Computed values

At the DFT (LDA) level, tetragonal LiLa₂AuO₂Se₂ in P4̄m2, no. 115 (ε_biax = +0.8% in the (001) plane) shows a calculated Eg^dir of 1.234 eV.